Computed values

Task: estimate the HSE06 on r2SCAN geometries result for an O atom (bonded to 3 In at 2.10 to 2.16 Å) in amorphous In-Zn mixed oxide with a molar In-to-Zn ratio of 2:1 (defect-free, quenched sample 1) (remark: such values missed their lab check; a learned potential made the glass).
Answer: quadrupole coupling C_Q of ¹⁷O 3.63 MHz

Task: estimate the HSE06 on r2SCAN geometries result for an O atom (bonded to 2 In and 2 Zn; 3.20 Å from the defect) at an O vacancy holding one H (charge -1; as H on metal; the missing O was bonded to 3 In and 1 Zn; nearest metals In at 1.7 Å, In at 2.3 Å, In at 2.5 Å, In at 2.5 Å and Zn at 3.5 Å) in amorphous In-Zn mixed oxide with a molar In-to-Zn ratio of 1:1 (remark: such values missed their lab check; a learned potential made the glass; it may ionize in a larger cell; metals trap two of the electrons, and in HSE06 such forms are almost never as stable as charge +1; the sign means little, as η is near 1).
Answer: quadrupole coupling C_Q of ¹⁷O -1.93 MHz

Task: estimate the DFT (r2SCAN) result for an O atom (bonded to 3 Ga; 2.50 Å from the defect) (the higher in coupling of 2 such) at interstitial H (charge -1; as H on metal; nearest metals Ga at 1.5 Å, Ga at 1.9 Å, Ga at 2.9 Å, Ga at 3.2 Å and Ga at 3.3 Å) in amorphous Ga2O3 (remark: such values missed their lab check; a learned potential made the glass; usually not the lowest form at this charge).
Answer: quadrupole coupling C_Q of ¹⁷O 6.32 MHz and field-gradient asymmetry η 0.16

Q: What does DFT (r2SCAN) give for an O atom (bonded to 1 In, 1 Ga and 1 Zn; 3.74 Å from the defect) at an O vacancy (charge 0; the missing O was bonded to 1 In and 3 Zn; nearest metals Zn at 1.6 Å, In at 1.6 Å, Zn at 2.3 Å, Zn at 3.0 Å and Zn at 3.1 Å) in amorphous InGaZnO4 of low density (4.75 g/cm³) (remark: such values missed their lab check; a learned potential made the glass; includes a lasting rearrangement of the glass)?
A: The quadrupole coupling C_Q of ¹⁷O is 4.87 MHz and the field-gradient asymmetry η is 0.38.

Task: estimate the LAK on r2SCAN geometries result for an O atom (bonded to 3 In; 2.78 Å from the defect) at an O vacancy holding one H (charge +1; as H on metal; the missing O was bonded to 3 In; nearest metals In at 2.1 Å, In at 2.2 Å, In at 2.3 Å, In at 3.5 Å and In at 3.8 Å) in amorphous phase of In-Ga-Zn-O with 10:1:1 cation stoichiometry (remark: such values missed their lab check; a learned potential made the glass).
Answer: quadrupole coupling C_Q of ¹⁷O 4.88 MHz

Q: What does LAK on r2SCAN geometries give for an O atom (bonded to 2 In and 1 Ga at 1.84 to 2.26 Å) in amorphous phase of In-Ga-Zn-O with 2:2:1 cation stoichiometry (defect-free, quenched sample 3) (remark: such values missed their lab check; a learned potential made the glass)?
A: The quadrupole coupling C_Q of ¹⁷O is 4.31 MHz.

Q: What does DFT (r2SCAN) give for an O atom (bonded to 3 In and 1 Zn; to 2 In and 1 Zn without the defect; 3.24 Å from the defect) at interstitial H (charge +1; as a hydroxyl; nearest metals Zn at 2.3 Å, In at 2.6 Å, Ga at 2.7 Å, In at 2.7 Å and In at 2.9 Å) in amorphous phase of In-Ga-Zn-O with 4:1:1 cation stoichiometry (remark: such values missed their lab check; a learned potential made the glass; includes a lasting rearrangement of the glass)?
A: The quadrupole coupling C_Q of ¹⁷O is 1.50 MHz and the field-gradient asymmetry η is 0.49.

Q: What does r2SCAN with semicore states give for an O atom (bonded to 1 In, 1 Ga and 1 Zn at 1.78 to 2.12 Å) in amorphous In-Ga-Zn oxide (In:Ga:Zn = 1:3:2) (defect-free, quenched sample 2) (remark: such values missed their lab check; a learned potential made the glass)?
A: The quadrupole coupling C_Q of ¹⁷O is 4.68 MHz.

Task: estimate the r2SCAN with semicore states result for an O atom (bonded to 1 In and 3 Zn at 1.88 to 2.32 Å) in amorphous phase of In-Ga-Zn-O with 5:1:6 cation stoichiometry (defect-free, quenched sample 1) (remark: such values missed their lab check; a learned potential made the glass).
Answer: quadrupole coupling C_Q of ¹⁷O 3.57 MHz

Task: estimate the HSE06 on r2SCAN geometries result for an O atom (bonded to 2 In and 1 Ga at 1.85 to 2.14 Å) in amorphous In-Ga oxide (In:Ga = 1:1) (defect-free, quenched sample 3) (remark: such values missed their lab check; a learned potential made the glass).
Answer: quadrupole coupling C_Q of ¹⁷O 4.02 MHz

Q: What does HSE06 on r2SCAN geometries give for an O atom (bonded to 2 In and 2 Zn at 2.08 to 2.22 Å) in amorphous phase of In-Ga-Zn-O with 2:1:1 cation stoichiometry (defect-free, quenched sample 2) (remark: such values missed their lab check; a learned potential made the glass)?
A: The quadrupole coupling C_Q of ¹⁷O is 2.21 MHz.

Q: What does LAK on r2SCAN geometries give for an O atom (bonded to 1 In, 1 Ga and 1 Zn at 1.89 to 2.07 Å) in amorphous phase of In-Ga-Zn-O with 3:1:2 cation stoichiometry (defect-free, quenched sample 2) (remark: such values missed their lab check; a learned potential made the glass)?
A: The quadrupole coupling C_Q of ¹⁷O is 4.10 MHz.

Q: What does HSE06 on r2SCAN geometries give for an O atom (of a hydroxyl; neighbours Zn at 1.96 Å (which has 4 O), Zn at 1.96 Å (5 O); H at 0.974 Å; 0.97 Å from the defect) at interstitial H (charge -1; as a hydroxyl; nearest metals Zn at 2.4 Å, Zn at 2.4 Å, Zn at 2.6 Å, Zn at 2.7 Å and In at 2.7 Å) in amorphous phase of In-Ga-Zn-O with 1:3:6 cation stoichiometry (remark: such values missed their lab check; a learned potential made the glass; it may ionize in a larger cell; metals trap two of the electrons, and in HSE06 such forms are almost never as stable as charge +1)?
A: The quadrupole coupling C_Q of ¹⁷O is -5.67 MHz and the field-gradient asymmetry η is 0.76.

Task: estimate the DFT (r2SCAN) result for an O atom (bonded to 1 Ga and 3 Zn; 3.75 Å from the defect) at interstitial H (charge -1; as H on metal; nearest metals Ga at 1.6 Å, Ga at 2.0 Å, Zn at 2.6 Å, Zn at 3.1 Å and In at 3.3 Å) in amorphous phase of In-Ga-Zn-O with 2:1:3 cation stoichiometry (remark: such values missed their lab check; a learned potential made the glass; usually not the lowest form at this charge).
Answer: quadrupole coupling C_Q of ¹⁷O -2.45 MHz and field-gradient asymmetry η 0.76

Task: estimate the LAK on r2SCAN geometries result for an O atom (bonded to 1 In and 3 Zn; 2.81 Å from the defect) at an O vacancy holding one H (charge -1; as H on metal; the missing O was bonded to 1 In and 3 Zn; nearest metals In at 1.4 Å, Zn at 1.8 Å, Zn at 2.1 Å, Zn at 2.7 Å and Zn at 3.3 Å) in amorphous In-Zn mixed oxide with a molar In-to-Zn ratio of 1:3 (remark: such values missed their lab check; a learned potential made the glass; it may ionize in a larger cell; metals trap two of the electrons, and in HSE06 such forms are almost never as stable as charge +1).
Answer: quadrupole coupling C_Q of ¹⁷O 2.99 MHz

Q: What does LAK on r2SCAN geometries give for an O atom (bonded to 2 In and 2 Zn; 3.01 Å from the defect) at an O vacancy holding one H (charge -1; as H on metal; the missing O was bonded to 1 In, 1 Ga and 1 Zn; nearest metals Ga at 1.8 Å, Zn at 2.0 Å, In at 2.5 Å, Zn at 3.0 Å and Zn at 3.3 Å) in amorphous phase of In-Ga-Zn-O with 2:1:2 cation stoichiometry (remark: such values missed their lab check; a learned potential made the glass; it may ionize in a larger cell; metals trap two of the electrons, and in HSE06 such forms are almost never as stable as charge +1; includes a lasting rearrangement of the glass; the sign means little, as η is near 1)?
A: The quadrupole coupling C_Q of ¹⁷O is -1.44 MHz.

Task: estimate the DFT (r2SCAN) result for an O atom (bonded to 3 Ga at 1.86 to 1.95 Å) in amorphous In-Ga oxide (In:Ga = 2:1) (defect-free, quenched sample 1) (remark: such values missed their lab check; a learned potential made the glass).
Answer: quadrupole coupling C_Q of ¹⁷O 5.32 MHz and field-gradient asymmetry η 0.88

Task: estimate the HSE06 on r2SCAN geometries result for an O atom (bonded to 1 Ga and 3 Zn; 3.32 Å from the defect) at an O vacancy (charge +2; the missing O was bonded to 2 In and 2 Zn; nearest metals Zn at 1.7 Å, In at 2.6 Å, Ga at 3.0 Å, Zn at 3.1 Å and Zn at 3.2 Å) in amorphous phase of In-Ga-Zn-O with 1:1:2 cation stoichiometry (remark: such values missed their lab check; a learned potential made the glass; includes a lasting rearrangement of the glass).
Answer: quadrupole coupling C_Q of ¹⁷O 3.26 MHz

Q: What does HSE06 on r2SCAN geometries give for an O atom (bonded to 2 In and 2 Ga; 3.84 Å from the defect) at interstitial H (charge -1; as a hydroxyl; nearest metals Ga at 2.4 Å, Ga at 2.7 Å, In at 2.7 Å, Ga at 2.9 Å and Ga at 3.6 Å) in amorphous In-Ga mixed oxide with a molar In-to-Ga ratio of 1:5 (remark: such values missed their lab check; a learned potential made the glass; metals trap two of the electrons, and in HSE06 such forms are almost never as stable as charge +1; includes a lasting rearrangement of the glass)?
A: The quadrupole coupling C_Q of ¹⁷O is -3.38 MHz.